DFT results

Task: estimate the HSE06 on r2SCAN geometries result for a Ga atom (bonded to 4 O; 3.49 Å from the defect) at interstitial H (charge +1; as a hydroxyl; nearest metals Ga at 2.4 Å, Ga at 2.5 Å, In at 2.6 Å, In at 2.9 Å and In at 3.1 Å) in a-InGaO (In:Ga = 1:2) (remark: such values missed their lab check; a learned potential made the glass).
Answer: gallium-71 quadrupolar coupling C_Q 14.5 MHz

Q: What does r2SCAN give for a Ga atom (bonded to 4 O; 2.73 Å from the defect) at an O vacancy (charge 0; the missing O was bonded to 1 In and 2 Ga; nearest metals Ga at 1.5 Å, In at 1.9 Å, Ga at 2.4 Å, Ga at 2.7 Å and Ga at 3.5 Å) in a-InGaO (In:Ga = 3:1) (remark: such values missed their lab check; a learned potential made the glass)?
A: The gallium-71 quadrupolar coupling C_Q is -12.5 MHz and the EFG asymmetry parameter η is 0.51.

Task: estimate the LAK on r2SCAN geometries result for a Ga atom (bonded to 4 O; 3.35 Å from the defect) at interstitial H (charge -1; as a hydroxyl; nearest metals Ga at 2.7 Å, Zn at 2.7 Å, In at 2.9 Å, In at 2.9 Å and In at 3.1 Å) in amorphous In-Ga-Zn oxide (In:Ga:Zn = 2:2:1) (remark: such values missed their lab check; a learned potential made the glass; metals trap two of the electrons, and in HSE06 such forms are almost never as stable as charge +1).
Answer: gallium-71 quadrupolar coupling C_Q -13.9 MHz

Task: estimate the HSE06 on r2SCAN geometries result for a Ga atom (bonded to 4 O at 1.82 to 1.90 Å) in low-density amorphous InGaZnO4 (5.24 g/cm³) (defect-free, quenched sample 7) (remark: such values missed their lab check; a learned potential made the glass).
Answer: gallium-71 quadrupolar coupling C_Q 20.5 MHz

Q: What does r2SCAN with semicore states give for a Ga atom (bonded to 4 O at 1.80 to 1.87 Å) (the 2nd highest in coupling of 4 such) in non-crystalline In–Ga–Zn oxide with [In]:[Ga]:[Zn] = 1:3:6 (defect-free, quenched sample 3) (remark: such values missed their lab check; a learned potential made the glass)?
A: The gallium-71 quadrupolar coupling C_Q is 20.1 MHz.

Q: What does HSE06 on r2SCAN geometries give for a Ga atom (bonded to 4 O; 3.21 Å from the defect) at interstitial H (charge -1; as H on metal; nearest metals Ga at 1.6 Å, In at 2.5 Å, In at 2.7 Å, Ga at 3.2 Å and Ga at 3.3 Å) in amorphous In-Ga-Zn oxide (In:Ga:Zn = 3:2:1) (remark: such values missed their lab check; a learned potential made the glass; usually not the lowest form at this charge; includes a lasting rearrangement of the glass)?
A: The gallium-71 quadrupolar coupling C_Q is -19.0 MHz.

Task: estimate the r2SCAN result for a Ga atom (bonded to 4 O and 1 H; to 4 O without the defect; 1.99 Å from the defect) at interstitial H (charge -1; as H on metal; nearest metals Ga at 1.7 Å, Ga at 2.0 Å, Ga at 2.2 Å, Ga at 2.7 Å and Ga at 2.9 Å) in amorphous Ga-Zn oxide (Ga:Zn = 5:1) (remark: such values missed their lab check; a learned potential made the glass; usually not the lowest form at this charge; the sign means little, as η is near 1).
Answer: gallium-71 quadrupolar coupling C_Q -13.7 MHz and EFG asymmetry parameter η 0.99

Task: estimate the r2SCAN result for a Ga atom (with a share of the trapped electrons; neighbours O at 1.87, 1.91 and 1.92 Å; nearest metal In at 2.67 Å; 1.65 Å from the defect) at an O vacancy (charge 0; the missing O was bonded to 1 In and 1 Ga; nearest metals Ga at 1.6 Å, In at 1.7 Å, Ga at 2.8 Å, Zn at 3.0 Å and Ga at 3.7 Å) in non-crystalline In–Ga–Zn oxide with [In]:[Ga]:[Zn] = 1:4:1 (remark: such values missed their lab check; a learned potential made the glass).
Answer: gallium-71 quadrupolar coupling C_Q -16.7 MHz and EFG asymmetry parameter η 0.60

Task: estimate the LAK on r2SCAN geometries result for a Ga atom (bonded to 4 O; 2.47 Å from the defect) at interstitial H (charge -1; as a hydroxyl; nearest metals Zn at 2.4 Å, Ga at 2.5 Å, Zn at 2.5 Å, Zn at 2.5 Å and Ga at 3.0 Å) in a-GaZnO (Ga:Zn = 1:2) (remark: such values missed their lab check; a learned potential made the glass; metals trap two of the electrons, and in HSE06 such forms are almost never as stable as charge +1; the sign means little, as η is near 1).
Answer: gallium-71 quadrupolar coupling C_Q -19.4 MHz

Q: What does HSE06 on r2SCAN geometries give for a Ga atom (bonded to 5 O; 3.42 Å from the defect) at an O vacancy (charge +2; the missing O was bonded to 2 In and 2 Ga; nearest metals Ga at 2.2 Å, In at 2.3 Å, In at 2.5 Å, Ga at 2.8 Å and Zn at 3.3 Å) in non-crystalline In–Ga–Zn oxide with [In]:[Ga]:[Zn] = 4:1:1 (remark: such values missed their lab check; a learned potential made the glass; includes a lasting rearrangement of the glass; the sign means little, as η is near 1)?
A: The gallium-71 quadrupolar coupling C_Q is 17.5 MHz.

Q: What does LAK on r2SCAN geometries give for a Ga atom (bonded to 4 O; 3.63 Å from the defect) at an O vacancy holding one H (charge +1; as H on metal; the missing O was bonded to 1 In, 1 Ga and 2 Zn; nearest metals Zn at 2.0 Å, Zn at 2.0 Å, In at 2.2 Å, Ga at 2.5 Å and Zn at 3.4 Å) in non-crystalline In–Ga–Zn oxide with [In]:[Ga]:[Zn] = 1:1:2 (remark: such values missed their lab check; a learned potential made the glass)?
A: The gallium-71 quadrupolar coupling C_Q is 11.1 MHz.

Q: What does HSE06 on r2SCAN geometries give for a Ga atom (bonded to 5 O and 1 H; to 5 O without the defect; 1.78 Å from the defect) at interstitial H (charge -1; as H on metal; nearest metals Zn at 1.6 Å, Ga at 1.8 Å, In at 3.0 Å, Zn at 3.5 Å and In at 3.5 Å) in non-crystalline In–Ga–Zn oxide with [In]:[Ga]:[Zn] = 2:1:2 (remark: such values missed their lab check; a learned potential made the glass; usually not the lowest form at this charge; includes a lasting rearrangement of the glass; the sign means little, as η is near 1)?
A: The gallium-71 quadrupolar coupling C_Q is 9.3 MHz.